Relaxed structures from a DFT study of one N2 molecule in amorphous SiOₓ with x = 1.5 (modelled as Si44O66)

They can include metastable forms, forms that only their symmetry keeps from distorting, and reference structures, such as a clean host or a free molecule. Many lattices were held, and may come from another functional. Learned potentials proposed many of the starting structures, and made any amorphous part.

A cell of the film with one added N2 (2 N, 66 O and 44 Si atoms), relaxed in r2SCAN+rVV10:
112
Lattice="11.8016 -0.0292 0.0445 -0.0291 11.7264 -0.1155 0.044 -0.115 11.9625" pbc="T T T"
Si 2.713 10.8 -0.077
O 5.691 7.796 0.235
O 8.398 2.558 0.407
O 10.66 1.232 0.509
Si 2.447 7.649 0.454
Si 4.558 6.682 0.591
O 10.443 5.019 0.674
O 7.788 5.116 0.699
Si 7.212 3.587 0.785
O 6.418 11.439 0.949
Si 9.149 5.961 0.96
O 8.884 9.582 0.983
Si 11.026 0.935 2.047
O 0.815 0.771 2.132
O 4.802 6.11 2.126
Si 2.113 11.539 2.097
O 9.222 6.49 2.492
Si 9.155 10.118 2.48
Si 6.256 10.991 2.512
O 10.232 11.329 2.46
Si 1.494 7.675 2.612
O 5.367 9.604 2.578
O 11.725 7.208 2.694
O 3.37 0.658 2.88
O 10.571 2.228 2.922
Si 6.684 3.056 2.945
O 7.747 10.654 3.091
O 5.275 2.314 3.167
O 7.928 2.053 3.375
O 2.496 6.613 3.41
Si 10.264 7.364 3.386
O 9.768 8.915 3.384
Si 4.139 6.69 3.516
Si 4.818 0.822 3.598
N 2.254 3.58 3.633
Si 1.83 9.777 3.613
Si 4.708 8.895 3.898
Si 9.395 2.438 4.017
O 6.702 4.312 3.986
O 3.335 9.694 4.313
N 1.624 3.289 4.502
O 9.243 4.006 4.498
O 4.646 5.922 4.845
O 0.752 10.128 4.783
O 10.361 6.821 4.894
O 5.735 9.069 5.14
O 4.647 0.732 5.208
Si 7.776 4.339 5.175
O 11.187 0.481 5.798
Si 9.764 1.232 5.909
O 7.772 5.747 5.945
O 8.558 0.137 6.002
Si 0.315 10.994 6.096
O 7.5 3.167 6.297
Si 4.323 5.69 6.41
Si 10.706 6.593 6.464
O 0.064 5.487 6.634
O 2.717 5.852 6.553
Si 6.076 9.627 6.636
Si 4.299 0.44 6.769
O 4.794 4.187 6.785
O 9.286 9.523 6.869
Si 8.108 10.645 6.865
O 11.371 7.952 7.053
O 4.978 10.764 7.101
O 9.709 2.179 7.26
Si 2.039 0.359 7.385
Si 8.601 5.98 7.355
O 5.083 6.705 7.427
Si 10.84 9.46 7.406
Si 1.462 5.37 7.471
O 1.45 1.894 7.551
O 4.893 1.686 7.664
Si 8.361 3.007 7.684
Si 4.372 3.199 8.014
O 7.679 7.059 8.149
Si 6.176 7.744 8.054
O 8.669 4.539 8.16
Si 2.042 3.247 8.317
O 7.996 11.237 8.38
O 1.489 6.419 8.724
O 7.575 2.143 8.808
O 2.041 11.382 8.765
O 5.071 3.787 9.367
Si 7.769 0.698 9.547
O 5.851 8.156 9.597
Si 10.972 9.511 9.722
Si 0.658 6.747 10.066
O 0.068 8.236 10.058
O 11.306 5.57 10.225
O 11.707 10.841 10.308
Si 1.395 11.542 10.255
O 9.113 0.791 10.44
O 9.526 9.308 10.42
O 6.505 0.288 10.469
Si 1.891 2.911 10.651
O 10.359 3.106 10.702
O 1.331 1.392 10.762
Si 4.783 3.843 10.961
Si 6.382 8.676 11.064
O 3.397 3.053 11.28
Si 11.213 4.353 11.298
O 1.629 6.653 11.348
Si 5.841 10.964 11.434
Si 9.666 1.865 11.498
O 4.691 5.373 11.461
O 4.244 11.236 11.484
O 0.907 3.84 11.566
Si 8.668 8.595 11.594
O 6.036 3.184 11.725
O 2.733 9.05 11.849
O 9.225 7.091 11.89

A cell of the film with one added N2 (2 N, 66 O and 44 Si atoms), relaxed in r2SCAN+rVV10:
112
Lattice="11.8016 -0.0292 0.0445 -0.0291 11.7264 -0.1155 0.044 -0.115 11.9625" pbc="T T T"
Si 2.716 10.798 -0.058
O 9.192 7.202 -0.023
O 5.694 7.791 0.269
O 8.386 2.55 0.421
O 10.645 1.22 0.545
Si 2.441 7.649 0.484
Si 4.553 6.682 0.618
O 10.435 5 0.72
O 7.784 5.113 0.727
Si 7.206 3.583 0.81
Si 9.147 5.952 1.002
O 8.896 9.587 1.014
O 6.413 11.422 0.973
O 0.819 0.761 2.147
Si 11.029 0.928 2.079
Si 2.12 11.536 2.117
O 4.792 6.104 2.152
O 9.218 6.477 2.536
Si 9.158 10.116 2.515
Si 6.256 10.982 2.539
O 10.238 11.324 2.504
Si 1.493 7.665 2.644
O 5.378 9.588 2.613
O 11.721 7.207 2.718
O 3.37 0.659 2.91
O 10.582 2.221 2.955
Si 6.691 3.049 2.971
O 7.748 10.653 3.12
O 5.282 2.309 3.195
O 7.937 2.049 3.399
O 2.489 6.594 3.441
Si 10.264 7.358 3.418
O 9.763 8.908 3.417
Si 4.132 6.681 3.545
Si 4.821 0.817 3.624
Si 1.833 9.773 3.631
Si 4.706 8.885 3.929
Si 9.404 2.429 4.047
O 6.711 4.307 4.01
O 3.339 9.698 4.329
O 9.251 3.997 4.533
O 0.747 10.141 4.786
O 4.645 5.911 4.872
O 10.374 6.819 4.926
O 4.665 0.721 5.235
Si 7.782 4.329 5.203
O 5.724 9.048 5.18
O 11.176 0.456 5.851
Si 9.761 1.221 5.941
O 8.542 0.14 6.033
O 7.78 5.736 5.974
Si 0.327 10.977 6.121
O 7.5 3.156 6.323
Si 4.341 5.675 6.439
Si 10.718 6.568 6.492
O 0.086 5.469 6.646
O 2.739 5.858 6.613
Si 6.089 9.614 6.667
Si 4.315 0.433 6.795
O 4.797 4.166 6.804
O 9.308 9.526 6.877
Si 8.119 10.634 6.889
O 11.366 7.923 7.107
O 5.008 10.767 7.133
O 9.71 2.171 7.29
N 2.518 8.887 7.342
Si 2.046 0.375 7.39
Si 8.615 5.961 7.38
Si 10.854 9.443 7.432
O 1.464 1.92 7.493
Si 1.472 5.348 7.502
O 5.128 6.674 7.452
O 4.901 1.677 7.697
Si 8.359 2.994 7.711
Si 4.38 3.188 8.043
Si 6.205 7.728 8.084
O 8.664 4.524 8.193
O 7.715 7.061 8.169
Si 2.05 3.232 8.333
N 3.018 8.704 8.318
O 8.008 11.214 8.409
O 7.573 2.124 8.83
O 1.466 6.364 8.777
O 2.035 11.482 8.803
O 5.075 3.788 9.392
Si 7.776 0.681 9.571
O 5.887 8.123 9.631
Si 10.978 9.508 9.747
Si 0.641 6.737 10.108
O 0.089 8.24 10.071
O 11.264 5.586 10.275
O 11.71 10.842 10.329
Si 1.387 11.566 10.293
O 6.514 0.273 10.495
O 9.121 0.783 10.461
O 9.539 9.293 10.454
Si 1.879 2.91 10.674
O 10.359 3.099 10.736
O 1.302 1.404 10.841
Si 4.778 3.847 10.984
Si 6.397 8.661 11.097
O 3.389 3.059 11.293
Si 11.199 4.354 11.333
O 1.612 6.648 11.389
Si 9.662 1.856 11.526
O 4.684 5.377 11.483
Si 5.847 10.946 11.454
O 4.249 11.215 11.489
O 0.907 3.866 11.573
Si 8.68 8.589 11.633
O 6.024 3.186 11.756
O 2.714 9.049 11.876

A cell of the film with one added N2 (2 N, 66 O and 44 Si atoms), relaxed in r2SCAN+rVV10:
112
Lattice="11.8016 -0.0292 0.0445 -0.0291 11.7264 -0.1155 0.044 -0.115 11.9625" pbc="T T T"
O 2.676 9.212 -0.072
O 9.17 7.254 -0.037
Si 2.702 10.848 -0.039
O 5.679 7.847 0.275
O 10.65 1.274 0.545
O 8.39 2.604 0.452
Si 2.437 7.696 0.494
Si 4.548 6.731 0.63
O 10.435 5.07 0.712
O 7.779 5.163 0.735
Si 7.202 3.635 0.823
Si 9.14 6.009 0.997
O 8.871 9.626 1.023
O 6.41 11.489 0.984
Si 11.013 0.98 2.085
Si 2.1 11.587 2.137
O 0.803 0.821 2.175
O 4.793 6.16 2.166
O 9.211 6.538 2.529
Si 9.143 10.164 2.519
Si 6.246 11.047 2.549
O 10.225 11.37 2.497
O 5.353 9.661 2.618
O 11.714 7.253 2.734
Si 1.484 7.718 2.653
O 3.357 0.708 2.92
O 10.546 2.269 2.956
Si 6.665 3.111 2.984
O 7.736 10.704 3.128
O 5.252 2.375 3.21
O 7.904 2.103 3.417
O 2.488 6.655 3.449
Si 10.252 7.41 3.424
O 9.756 8.961 3.424
Si 4.807 0.876 3.636
Si 4.131 6.743 3.555
Si 1.817 9.824 3.653
N 1.62 3.601 3.76
Si 4.696 8.95 3.938
O 6.69 4.369 4.022
Si 9.376 2.484 4.053
O 3.32 9.743 4.354
O 9.229 4.054 4.534
N 2.148 3.217 4.661
O 0.737 10.178 4.82
O 4.638 5.976 4.884
O 10.35 6.866 4.933
O 4.651 0.766 5.245
Si 7.764 4.391 5.213
O 5.722 9.123 5.181
O 11.176 0.534 5.836
Si 9.749 1.28 5.945
O 8.547 0.181 6.039
O 7.765 5.798 5.983
Si 0.302 11.045 6.133
O 7.486 3.218 6.334
Si 4.316 5.742 6.449
Si 10.698 6.64 6.502
O 2.71 5.906 6.594
O 0.059 5.535 6.669
Si 6.062 9.679 6.678
Si 4.288 0.489 6.805
O 4.789 4.24 6.824
O 9.273 9.568 6.91
Si 8.096 10.692 6.905
O 11.362 8.001 7.089
O 4.962 10.812 7.147
O 9.694 2.226 7.296
Si 2.027 0.414 7.418
Si 8.592 6.029 7.394
Si 10.828 9.508 7.444
Si 1.456 5.423 7.512
O 5.074 6.757 7.467
O 1.435 1.949 7.584
O 4.881 1.736 7.699
Si 8.348 3.057 7.721
Si 4.362 3.249 8.048
Si 6.167 7.795 8.093
O 8.658 4.588 8.198
O 7.67 7.109 8.188
Si 2.034 3.297 8.355
O 7.988 11.287 8.419
O 7.561 2.193 8.844
O 1.477 6.474 8.763
O 2.03 11.439 8.8
O 5.058 3.837 9.403
Si 7.756 0.748 9.585
O 5.841 8.204 9.636
Si 10.96 9.56 9.761
Si 0.647 6.797 10.105
O 0.055 8.286 10.1
O 11.296 5.617 10.261
O 11.698 10.891 10.343
Si 1.385 11.592 10.291
O 6.491 0.337 10.505
O 9.099 0.843 10.479
O 9.515 9.359 10.459
Si 1.883 2.959 10.69
O 10.349 3.154 10.744
O 1.323 1.441 10.805
Si 4.776 3.892 10.997
Si 6.372 8.726 11.103
O 3.389 3.102 11.319
Si 11.204 4.402 11.337
O 1.619 6.701 11.387
Si 9.656 1.912 11.539
O 4.686 5.421 11.502
Si 5.831 11.013 11.47
O 4.233 11.283 11.524
O 0.899 3.89 11.603
Si 8.657 8.643 11.632
O 6.03 3.231 11.758

A cell of the film with one added N2 (2 N, 66 O and 44 Si atoms), relaxed in r2SCAN+rVV10:
112
Lattice="12.3259 -0.014 -0.1018 -0.0141 12.1169 -0.0918 -0.1019 -0.0921 11.9295" pbc="T T T"
Si 10.477 4.597 -0.079
O 10.599 8.148 -0.143
O 0.148 1.211 0.007
O 4.18 2.406 0.108
O 3.391 9.726 0.464
O 11.331 3.423 0.597
Si 3.279 3.649 0.653
Si 6.357 11.122 0.747
Si 8.704 5.595 1.069
Si 12.126 2.135 1.178
Si 8.505 10.278 1.157
O 8.824 1.947 1.33
Si 7.442 2.832 1.359
O 4.292 4.672 1.439
O 0.113 7.018 1.422
Si 5.689 7.484 1.362
Si 4.725 9.601 1.415
O 7.772 4.383 1.688
O 9.423 11.514 1.709
O 6.197 0.217 1.94
N 0.081 10.241 2.01
O 2.631 6.695 2.082
O 11.198 1.299 2.218
Si 1.609 3.248 2.247
Si 9.624 0.923 2.329
Si 4.134 6.056 2.322
O 8.885 6.678 2.288
O 8.315 9.235 2.425
N 0.832 10.956 2.411
O 0.954 4.731 2.538
Si 1.096 6.34 2.492
Si 7.688 7.747 2.637
Si 6.202 1.556 2.827
O 4.333 9.988 2.958
O 4.67 1.901 3.172
O 2.281 2.748 3.662
O 0.679 6.936 3.935
O 7.042 1.263 4.208
O 7.238 7.544 4.175
O 2.3 8.95 4.238
Si 3.752 2.559 4.325
Si 8.673 1.391 4.416
Si 3.676 9.771 4.407
Si 4.478 5.575 4.608
O 8.963 2.975 4.712
O 4.428 3.935 4.811
Si 1.418 7.855 5.053
O 3.312 11.169 5.115
Si 6.603 6.438 5.193
O 4.72 8.927 5.326
O 7.661 5.233 5.371
O 3.718 1.604 5.608
O 9.114 0.492 5.694
Si 8.65 4.06 5.888
O 0.326 8.642 5.973
Si 2.916 6.487 6.178
Si 3.562 0.177 6.328
O 10.088 4.748 6.256
O 6.365 7.28 6.581
Si 5.098 8.276 6.783
O 2.153 5.215 6.862
O 7.372 11.183 6.978
O 4.863 11.923 7.091
Si 8.606 0.127 7.19
O 10.966 7.123 7.183
O 2.286 0.33 7.331
O 3.798 7.409 7.253
Si 12.076 8.286 7.345
Si 10.71 5.563 7.512
O 1.323 2.828 7.719
Si 7.686 3.071 7.821
O 5.485 9.456 7.806
Si 5.984 10.999 7.787
O 8.122 1.494 7.93
O 6.04 3.172 7.899
O 9.785 11.587 7.945
Si 1.326 4.431 8.039
O 12.102 4.88 7.961
O 11.472 9.595 8.049
O 0.989 7.727 8.334
Si 2.158 1.589 8.352
O 3.67 2.11 8.619
O 9.613 5.51 8.691
Si 10.653 10.668 8.936
Si 4.876 3.128 9.043
O 4.21 4.604 9.247
O 6.292 11.47 9.301
Si 8.582 4.5 9.453
O 1.444 1.12 9.716
O 11.661 11.632 9.741
Si 2.724 4.993 9.828
Si 1.701 7.839 9.783
O 2.528 9.213 9.883
O 7.383 5.464 10.022
O 2.695 6.6 10.023
O 9.703 9.89 9.989
O 3.946 11.331 10.431
Si 5.475 11.892 10.65
Si 0.574 0.209 10.726
O 9.461 3.838 10.662
O 8.084 7.964 10.782
O 0.55 7.823 10.915
Si 5.383 2.093 11.043
Si 2.82 10.333 11.011
O 11.383 5.624 11.197
Si 7.402 6.544 11.246
O 2.498 4.29 11.283
Si 9.274 8.981 11.263
O 1.475 11.169 11.286
O 5.875 6.892 11.719
O 6.726 2.664 11.78
Si 11.788 7.1 11.755

A cell of the film with one added N2 (2 N, 66 O and 44 Si atoms), relaxed in r2SCAN+rVV10:
112
Lattice="12.3259 -0.014 -0.1018 -0.0141 12.1169 -0.0918 -0.1019 -0.0921 11.9295" pbc="T T T"
Si 10.475 4.6 -0.079
O 4.187 2.414 0.104
O 3.395 9.729 0.459
O 11.324 3.429 0.607
Si 3.283 3.656 0.646
Si 6.354 11.129 0.729
Si 8.699 5.594 1.063
Si 8.499 10.287 1.127
Si 12.127 2.139 1.171
O 8.833 1.951 1.331
Si 5.686 7.481 1.341
Si 7.448 2.831 1.356
O 4.295 4.674 1.441
O 0.114 7.044 1.428
Si 4.733 9.602 1.403
O 7.77 4.383 1.689
O 9.419 11.515 1.689
O 6.199 0.215 1.933
O 2.634 6.696 2.08
O 11.21 1.285 2.205
Si 1.609 3.259 2.236
Si 9.634 0.917 2.322
Si 4.138 6.061 2.317
O 8.885 6.683 2.275
O 8.296 9.236 2.386
O 0.947 4.741 2.524
Si 1.097 6.35 2.49
Si 7.68 7.747 2.612
Si 6.205 1.554 2.819
O 4.353 9.987 2.948
O 4.673 1.898 3.163
O 2.289 2.766 3.652
O 0.689 6.938 3.939
O 7.048 1.264 4.199
O 7.237 7.553 4.155
O 2.306 8.963 4.219
Si 3.76 2.568 4.314
Si 8.678 1.403 4.406
Si 3.685 9.777 4.394
N 10.216 9.987 4.542
Si 4.495 5.58 4.602
O 8.962 2.992 4.686
O 4.448 3.94 4.796
Si 1.439 7.863 5.045
O 3.323 11.182 5.09
Si 6.617 6.448 5.183
O 4.721 8.934 5.322
N 9.671 9.435 5.338
O 7.683 5.253 5.37
O 3.72 1.617 5.599
O 9.118 0.528 5.699
Si 8.661 4.065 5.877
O 0.36 8.645 5.98
Si 2.934 6.491 6.171
Si 3.572 0.185 6.311
O 10.105 4.74 6.252
O 6.381 7.295 6.567
Si 5.11 8.283 6.776
O 2.159 5.223 6.852
O 7.387 11.2 6.98
O 4.877 11.928 7.066
Si 8.622 0.142 7.194
O 10.996 7.116 7.173
O 2.299 0.331 7.319
O 3.816 7.409 7.25
Si 12.101 8.281 7.346
Si 10.726 5.56 7.506
O 1.347 2.831 7.718
Si 7.7 3.076 7.815
O 5.499 9.465 7.794
Si 5.993 11.01 7.776
O 8.145 1.503 7.948
O 6.053 3.168 7.892
O 9.812 11.59 7.923
Si 1.341 4.436 8.034
O 12.114 4.871 7.963
O 11.496 9.59 8.051
Si 2.173 1.585 8.347
O 1.01 7.718 8.335
O 3.685 2.103 8.621
O 9.626 5.52 8.683
Si 10.665 10.665 8.924
Si 4.888 3.129 9.036
O 4.222 4.607 9.23
O 6.283 11.482 9.293
Si 8.595 4.507 9.441
O 1.453 1.104 9.703
O 11.662 11.625 9.745
Si 2.742 5.004 9.819
Si 1.717 7.841 9.784
O 2.524 9.227 9.884
O 7.39 5.464 10.009
O 2.723 6.61 10.022
O 9.697 9.886 9.96
O 3.934 11.347 10.43
Si 5.465 11.904 10.64
Si 0.576 0.21 10.724
O 9.47 3.844 10.652
O 8.095 7.956 10.773
O 0.565 7.812 10.912
Si 5.389 2.102 11.039
Si 2.815 10.344 11.015
O 11.382 5.633 11.209
Si 7.403 6.54 11.236
Si 9.278 8.986 11.243
O 2.513 4.3 11.273
O 1.469 11.176 11.306
O 5.874 6.89 11.699
O 6.736 2.664 11.776
Si 11.794 7.11 11.755
O 10.514 8.082 11.778
O 0.048 1.146 11.915

A cell of the film with one added N2 (2 N, 66 O and 44 Si atoms), relaxed in r2SCAN+rVV10:
112
Lattice="12.3259 -0.014 -0.1018 -0.0141 12.1169 -0.0918 -0.1019 -0.0921 11.9295" pbc="T T T"
Si 10.469 4.595 -0.076
O 10.601 8.163 -0.127
O 0.131 1.216 -0.006
O 4.178 2.405 0.1
O 3.396 9.708 0.458
O 11.327 3.425 0.599
Si 3.281 3.649 0.648
Si 6.351 11.12 0.747
Si 8.699 5.591 1.073
Si 12.121 2.133 1.172
Si 8.5 10.278 1.155
O 8.818 1.94 1.332
Si 7.438 2.828 1.36
O 4.297 4.664 1.441
O 0.133 7.037 1.407
Si 5.693 7.479 1.363
Si 4.726 9.593 1.415
O 7.767 4.378 1.692
O 9.425 11.508 1.708
O 6.182 0.214 1.939
O 2.642 6.69 2.081
O 11.195 1.3 2.216
Si 1.607 3.249 2.236
Si 9.623 0.917 2.329
Si 4.143 6.05 2.323
O 8.885 6.673 2.29
O 8.315 9.232 2.422
O 0.949 4.734 2.515
Si 1.103 6.342 2.479
Si 7.689 7.744 2.638
Si 6.194 1.553 2.825
O 4.331 9.988 2.956
O 4.663 1.902 3.169
O 2.275 2.756 3.657
O 0.683 6.929 3.924
O 7.034 1.258 4.205
O 7.24 7.542 4.177
O 2.286 8.964 4.231
Si 3.746 2.562 4.322
Si 8.665 1.387 4.414
Si 3.672 9.767 4.403
N 0.199 11.631 4.44
Si 4.48 5.572 4.61
O 8.954 2.971 4.707
O 4.428 3.933 4.814
Si 1.413 7.856 5.04
O 3.326 11.164 5.122
Si 6.605 6.436 5.196
O 4.709 8.908 5.317
O 7.667 5.236 5.38
N 12.165 11.875 5.359
O 3.708 1.603 5.603
O 9.101 0.49 5.694
Si 8.649 4.053 5.889
O 0.309 8.632 5.955
Si 2.909 6.485 6.172
Si 3.577 0.178 6.33
O 10.093 4.73 6.258
O 6.363 7.28 6.583
Si 5.091 8.271 6.779
O 2.143 5.212 6.853
O 7.384 11.166 6.989
O 4.888 11.938 7.082
Si 8.607 0.122 7.195
O 10.968 7.109 7.181
O 2.308 0.32 7.342
O 3.793 7.402 7.252
Si 12.071 8.279 7.332
Si 10.711 5.55 7.514
O 1.329 2.819 7.722
Si 7.684 3.065 7.821
O 5.469 9.459 7.795
Si 5.988 10.995 7.787
O 8.113 1.487 7.932
O 6.038 3.174 7.894
O 9.791 11.595 7.949
Si 1.328 4.424 8.037
O 12.102 4.868 7.968
O 11.461 9.586 8.032
O 0.996 7.733 8.311
Si 2.164 1.581 8.359
O 3.672 2.112 8.626
O 9.61 5.502 8.689
Si 10.657 10.662 8.929
Si 4.878 3.133 9.042
O 4.212 4.611 9.241
O 6.286 11.458 9.304
Si 8.579 4.494 9.453
O 1.451 1.107 9.72
O 11.677 11.609 9.738
Si 2.726 4.998 9.823
Si 1.694 7.843 9.768
O 2.511 9.223 9.883
O 7.381 5.459 10.023
O 2.689 6.606 10.014
O 9.704 9.884 9.982
O 3.937 11.332 10.437
Si 5.468 11.889 10.65
Si 0.575 0.2 10.732
O 9.457 3.834 10.664
O 8.092 7.955 10.778
O 0.527 7.819 10.882
Si 5.383 2.092 11.039
Si 2.813 10.331 11.019
O 11.369 5.628 11.203
Si 7.402 6.539 11.246
O 2.505 4.3 11.281
Si 9.272 8.982 11.26
O 1.474 11.172 11.317
O 5.877 6.894 11.718
Si 11.784 7.105 11.747
O 6.725 2.662 11.78

A cell of the film with one added N2 (2 N, 66 O and 44 Si atoms), relaxed in r2SCAN+rVV10:
112
Lattice="12.3259 -0.014 -0.1018 -0.0141 12.1169 -0.0918 -0.1019 -0.0921 11.9295" pbc="T T T"
Si 10.464 4.614 -0.071
O 10.605 8.191 -0.133
O 0.13 1.238 -0.003
O 4.172 2.425 0.107
O 3.391 9.725 0.461
O 11.322 3.445 0.606
Si 3.275 3.671 0.651
Si 6.344 11.139 0.747
Si 8.694 5.609 1.078
Si 12.116 2.152 1.176
Si 8.49 10.295 1.155
O 8.815 1.966 1.342
Si 7.433 2.85 1.373
O 4.292 4.683 1.446
O 0.125 7.057 1.412
Si 5.689 7.497 1.364
Si 4.721 9.611 1.417
O 7.761 4.401 1.705
O 9.414 11.528 1.705
O 6.178 0.236 1.937
O 2.635 6.707 2.085
O 11.192 1.307 2.21
Si 1.6 3.272 2.239
Si 9.617 0.934 2.331
Si 4.137 6.069 2.327
O 8.884 6.697 2.289
O 8.304 9.253 2.425
O 0.939 4.755 2.522
Si 1.095 6.363 2.484
Si 7.684 7.763 2.641
Si 6.189 1.569 2.832
O 4.327 10.005 2.958
O 4.657 1.913 3.181
O 2.272 2.78 3.658
O 0.675 6.953 3.928
O 7.03 1.266 4.21
O 7.236 7.557 4.18
O 2.281 8.984 4.231
Si 3.74 2.581 4.328
Si 8.661 1.402 4.418
Si 3.666 9.787 4.405
Si 4.475 5.591 4.613
O 8.942 2.987 4.709
O 4.425 3.951 4.816
Si 1.407 7.88 5.044
N 0.199 0.534 5.123
O 3.321 11.187 5.119
Si 6.601 6.454 5.201
N 12.04 1.483 5.297
O 4.704 8.93 5.32
O 7.661 5.253 5.389
O 3.686 1.627 5.612
O 9.096 0.501 5.696
Si 8.647 4.069 5.892
O 0.307 8.655 5.963
Si 2.904 6.505 6.173
Si 3.568 0.196 6.332
O 10.09 4.748 6.257
O 6.358 7.301 6.585
Si 5.085 8.291 6.782
O 2.139 5.231 6.854
O 7.384 11.179 7.001
O 4.887 11.958 7.074
Si 8.607 0.137 7.198
O 10.97 7.122 7.183
O 3.788 7.421 7.254
Si 12.071 8.294 7.338
O 2.307 0.334 7.357
Si 10.71 5.563 7.514
O 1.341 2.836 7.736
Si 7.686 3.08 7.825
O 5.462 9.479 7.798
Si 5.982 11.015 7.788
O 8.116 1.501 7.938
O 6.04 3.188 7.901
O 9.802 11.612 7.941
Si 1.329 4.443 8.04
O 12.1 4.878 7.97
O 11.459 9.595 8.05
O 0.997 7.746 8.316
Si 2.173 1.596 8.373
O 3.681 2.121 8.641
O 9.611 5.517 8.691
Si 10.654 10.679 8.935
Si 4.882 3.15 9.051
O 4.212 4.627 9.242
O 6.273 11.484 9.306
Si 8.579 4.51 9.456
O 1.453 1.122 9.731
O 11.672 11.63 9.742
Si 2.728 5.02 9.824
Si 1.697 7.861 9.77
O 2.508 9.244 9.883
O 7.38 5.475 10.024
O 2.698 6.628 10.016
O 9.69 9.913 9.986
O 3.926 11.357 10.444
Si 0.572 0.217 10.738
O 9.454 3.851 10.668
Si 5.459 11.911 10.654
O 8.092 7.969 10.778
O 0.533 7.831 10.887
Si 5.381 2.114 11.05
Si 2.807 10.35 11.023
O 11.362 5.649 11.207
Si 7.4 6.555 11.248
O 2.504 4.322 11.282
Si 9.267 9.002 11.261
O 1.465 11.185 11.324
O 5.874 6.911 11.719
Si 11.782 7.125 11.749
O 6.72 2.684 11.793

A cell of the film with one added N2 (2 N, 66 O and 44 Si atoms), relaxed in r2SCAN+rVV10:
112
Lattice="12.3259 -0.014 -0.1018 -0.0141 12.1169 -0.0918 -0.1019 -0.0921 11.9295" pbc="T T T"
Si 10.479 4.537 -0.088
O 4.19 2.349 0.099
O 3.397 9.669 0.455
O 11.327 3.366 0.598
Si 3.285 3.591 0.64
Si 6.357 11.065 0.724
Si 8.703 5.529 1.055
Si 8.502 10.221 1.121
Si 12.13 2.075 1.164
O 8.834 1.882 1.321
Si 7.451 2.765 1.347
Si 5.686 7.416 1.333
O 4.296 4.61 1.434
O 0.11 6.975 1.427
Si 4.736 9.538 1.396
O 7.777 4.316 1.682
O 9.424 11.447 1.687
O 6.203 0.148 1.931
O 2.633 6.632 2.072
O 11.211 1.222 2.198
Si 1.612 3.194 2.231
Si 9.636 0.851 2.314
Si 4.137 5.998 2.31
O 8.887 6.618 2.267
O 8.296 9.17 2.379
O 0.95 4.675 2.522
Si 1.097 6.284 2.487
Si 7.68 7.68 2.604
Si 6.209 1.491 2.812
O 4.357 9.92 2.943
O 4.676 1.836 3.155
O 2.291 2.698 3.646
O 0.691 6.873 3.936
O 7.237 7.487 4.146
O 7.051 1.204 4.194
O 2.308 8.899 4.212
Si 3.763 2.503 4.307
Si 8.682 1.338 4.399
Si 3.687 9.713 4.388
Si 4.494 5.516 4.594
N 10.23 9.825 4.554
O 8.97 2.925 4.683
O 4.447 3.876 4.79
Si 1.443 7.799 5.041
O 3.324 11.118 5.083
Si 6.618 6.382 5.174
O 4.722 8.87 5.317
O 7.681 5.184 5.357
N 9.616 9.361 5.357
O 3.726 1.551 5.592
O 9.121 0.458 5.689
Si 8.663 4.002 5.869
O 0.366 8.582 5.979
O 10.104 4.683 6.243
Si 2.937 6.427 6.166
Si 3.573 0.119 6.304
O 6.383 7.227 6.561
O 2.162 5.16 6.847
Si 5.115 8.218 6.77
O 7.385 11.139 6.972
O 4.873 11.86 7.065
Si 8.623 0.077 7.185
O 10.996 7.057 7.165
O 3.821 7.344 7.245
O 2.298 0.269 7.309
Si 12.104 8.219 7.344
Si 10.726 5.5 7.498
O 1.346 2.769 7.711
Si 7.702 3.012 7.807
O 5.504 9.399 7.79
Si 5.994 10.944 7.771
O 8.15 1.44 7.938
O 6.055 3.103 7.886
O 9.811 11.524 7.916
Si 1.342 4.373 8.027
O 12.114 4.81 7.953
O 11.5 9.528 8.046
Si 2.172 1.522 8.339
O 1.008 7.652 8.336
O 3.685 2.038 8.613
O 9.627 5.458 8.676
Si 10.665 10.602 8.918
Si 4.889 3.063 9.028
O 4.223 4.541 9.222
O 6.286 11.417 9.287
Si 8.597 4.443 9.434
O 1.452 1.041 9.694
O 11.66 11.564 9.74
Si 2.743 4.937 9.812
Si 1.721 7.775 9.783
O 2.53 9.16 9.879
O 7.392 5.399 10.001
O 2.726 6.544 10.017
O 9.698 9.82 9.953
O 3.936 11.284 10.424
O 9.474 3.78 10.644
Si 5.468 11.839 10.635
Si 0.577 0.147 10.716
O 8.097 7.891 10.769
O 0.573 7.748 10.916
Si 5.391 2.037 11.032
Si 2.817 10.28 11.008
O 11.386 5.569 11.2
Si 7.405 6.474 11.229
Si 9.28 8.921 11.237
O 2.514 4.232 11.266
O 1.47 11.11 11.294
O 5.875 6.824 11.691
O 6.738 2.602 11.767
Si 11.797 7.045 11.752
O 10.517 8.018 11.77
O 0.052 1.081 11.909
